First-principles data

vdW-DF2 gives a Te dopant on a P site (site 2 of 2) in Mg1 P2 [Pna21] (1 of 16 replaced) an energy of substitution of 1.32 eV.
BEEF-vdW gives a Mo dopant on a Zr site in Hf3 N2 Zr1 [P-3m1] (1 of 6 replaced) an energy of substitution of 1.32 eV.
HSE06 predicts that Ga substituting for Cu (site 1 of 2) in Cu3Al [Pmmn] (1 in 24) has an energy of substitution of -0.02 eV.
PET-MAD-S 1.6 (machine-learned potential) predicts that a Sb dopant on a Si site (site 1 of 3) in Co2 Mo1 Si3 [R3m] (1 of 12 replaced) has an energy of substitution of 1.60 eV.
r²SCAN+rVV10 gives Cd substituting for Mn in MnNi3 [P63/mmc] (1 in 6) an energy of substitution of 1.51 eV.
optPBE-vdW gives a Zr dopant on a Hf site in Al1 Hf4 P1 [I422] (1 of 16 replaced) (remark: doubtful: it includes the strain energy of another functional's geometry) an energy of substitution of -0.10 eV.
SevenNet-0 (machine-learned potential) predicts that a Sb dopant on a Te site (site 3 of 7) in Hg1 Se1 Te7 Zn7 [Pm] (1 of 14 replaced) has an energy of substitution of 0.72 eV.
MACE-MPA-0 (machine-learned potential) gives a Ti dopant on a Zr site (site 2 of 3) in N2 Zr5 [P-1] (1 of 20 replaced) an energy of substitution of 0.21 eV.
vdW-DF3-opt1 predicts that Na substituting for Li (site 2 of 3) in Li7TaO6 [R3] (1 in 14) (remark: doubtful: it includes the strain energy of another functional's geometry) has an energy of substitution of 1.42 eV.
MACE-MPA-0 (machine-learned potential) gives a S dopant on an O site (4-fold site) in MgSiO3 perovskite (1 of 24 replaced) an energy of substitution of 6.23 eV.
PET-OMat-S (machine-learned potential) predicts that an Au dopant on a Co site (next to 4 Co and 4 Ir) in Co2 Ga1 Ir1 [F-43m] (1 of 16 replaced) has an energy of substitution of 0.87 eV.
LDA gives a Se dopant on an O site (6-fold site) in Ca2 Ga2 O5 [Ima2] (1 of 20 replaced) (remark: doubtful: it includes the strain energy of another functional's geometry) an energy of substitution of 5.92 eV.
r2SCAN predicts that a W dopant on a vanadium site in Se1 V1 [Cmcm] (1 of 16 replaced) has an energy of substitution of 3.74 eV.
LDA gives a Cl dopant on a C site in Ag1 B1 C4 N4 [P-43m] (1 of 12 replaced) (remark: doubtful: it includes the strain energy of another functional's geometry) an energy of substitution of 2.36 eV.
PBEsol predicts that an Ir dopant on a Pt site in Pt3 Yb1 [Pm-3m] (1 of 24 replaced) (remark: doubtful: the reference from which the result counts may be unsound) has an energy of substitution of 0.66 eV.
vdW-DF3-opt2 predicts that a Ru dopant on a Pd site (next to 6 Ge, 2 Ni and 2 Pt) in Ge8 Ni5 Pd2 Pt1 [Pm] (1 of 4 replaced) (remark: doubtful: it includes the strain energy of another functional's geometry) has an energy of substitution of 0.39 eV.
BEEF-vdW gives In substituting for Ga in Ni2GaGeO6 [R3] (1 in 4) (remark: doubtful: it includes the strain energy of another functional's geometry) an energy of substitution of 0.90 eV.
SevenNet-l3i5 (machine-learned potential) predicts that a Zn dopant on a Co site in Al3 Co2 [I4/mmm] (1 of 10 replaced) (remark: doubtful: it relaxed to a cell whose proportions differ from the given one's by over 8%) has an energy of substitution of 1.81 eV.
r2SCAN gives a Pt dopant on a Pd site (next to 2 Cr, 8 Pd and 2 Zn) in Cr1 Pd6 Zn1 [Pmmm] (1 of 24 replaced) an energy of substitution of -0.17 eV.
BEEF-vdW gives Pb substituting for Si in Hf2ZnSi [P-1] (1 in 8) (remark: doubtful: it includes the strain energy of another functional's geometry) an energy of substitution of 2.60 eV.
r2SCAN predicts that an Ag dopant on a Sn site in 4H-SnS2 (1 of 8 replaced) (remark: doubtful: it includes the strain energy of another functional's geometry) has an energy of substitution of 2.89 eV.
HSE06 predicts that W substituting for Mo (next to 2 Mo and 6 Ta) in Ta3Mo5 [P4/mmm] (1 in 20) (remark: doubtful: it includes the strain energy of another functional's geometry) has an energy of substitution of 0.15 eV.
r2SCAN gives Sb substituting for Al (site 1 of 2) in D022 NbAl3 [I4/mmm] (1 in 27) an energy of substitution of 2.27 eV.
MACE-MPA-0+D3(BJ) (machine-learned potential) predicts that a Cu dopant on an Ag site in Ag2 Hg1 Se2 Sn1 Te2 [C2] (1 of 8 replaced) has an energy of substitution of -0.06 eV.